1. dissociative ionization of gaseous YCl₂(NiPr₂) into YCl(NiPr₂) + Cl⁺ + 2 e⁻ by electron impact: B2GP-PLYP-D3(BJ)//ωB97X-D3(BJ) (remark: not checked against measurements) minimum energy thermochemically required for the reaction at 0 K 18.38 eV
2. [WCl₄(py)]⁻ formation by dissociative electron attachment to gas-phase WCl₅(py), with a neutral Cl atom as co-fragment, py: pyridine: PBE0-D3(BJ)//ωB97X-D3(BJ) (remark: not checked against measurements) minimum energy thermochemically required for the reaction at 0 K 0.78 eV
3. the gas-phase dissociative ionization e⁻ + TeCl(NHtBu) → TeCl + NHtBu⁺ (rearranged) + 2 e⁻: r2SCAN-D4//ωB97X-D3(BJ) (remark: not checked against measurements) minimum energy thermochemically required for the reaction at 0 K 7.14 eV
4. the gas-phase ion-pair formation e⁻ + SbCl2(NEtMe) → SbCl(NEtMe)⁺ + Cl⁻ + e⁻: r2SCAN-D4//ωB97X-D3(BJ) (remark: not checked against measurements) minimum energy thermochemically required for the reaction at 0 K 6.57 eV
5. gas-phase dissociative electron attachment e⁻ + WCl5(NMe3) → WCl4(NMe3)⁻ + Cl: r2SCAN-D4//ωB97X-D3(BJ) (remark: not checked against measurements) minimum energy thermochemically required for the reaction at 0 K 0.99 eV
6. gas-phase dissociative ionization e⁻ + Sc(SMe)3 → Sc(SMe)2⁺ + SMe + 2 e⁻: CCSD(T)//ωB97X-D3(BJ) (remark: not checked against measurements) minimum energy thermochemically required for the reaction at 0 K 9.95 eV
7. gas-phase dissociative ionization e⁻ + NbF5(PMe3) → NbF4(PMe3) + F⁺ + 2 e⁻: B2GP-PLYP-D3(BJ)//ωB97X-D3(BJ) (remark: not checked against measurements) minimum energy thermochemically required for the reaction at 0 K 22.79 eV
8. the gas-phase dissociative ionization e⁻ + ZnMe(OAc) → ZnMe + OAc⁺ (rearranged) + 2 e⁻: CCSD(T)//ωB97X-D3(BJ) (remark: not checked against measurements) minimum energy thermochemically required for the reaction at 0 K 12.45 eV
9. gas-phase dissociative ionization e⁻ + Pt(CO)2(NCMe) → Pt(CO)(NCMe)⁺ + CO + 2 e⁻, NCMe: acetonitrile: r2SCAN-D4//ωB97X-D3(BJ) (remark: not checked against measurements) minimum energy thermochemically required for the reaction at 0 K 9.05 eV
10. gas-phase dissociative ionization e⁻ + La(NH2)(OEt)2 → La(NH2)(OEt) + OEt⁺ (rearranged) + 2 e⁻: PBE0-D3(BJ)//ωB97X-D3(BJ) (remark: not checked against measurements) minimum energy thermochemically required for the reaction at 0 K 10.84 eV
11. gas-phase dissociative electron attachment e⁻ + AsMe2(OSiMe3) → AsMe(OSiMe3)⁻ + CH3: B2GP-PLYP-D3(BJ)//ωB97X-D3(BJ) (remark: not checked against measurements) minimum energy thermochemically required for the reaction at 0 K 1.82 eV
12. the gas-phase dissociative electron attachment e⁻ + TaO(OH)(OtBu)2 → TaO(OtBu)2⁻ + OH: r2SCAN-D4//ωB97X-D3(BJ) (remark: not checked against measurements) minimum energy thermochemically required for the reaction at 0 K 4.57 eV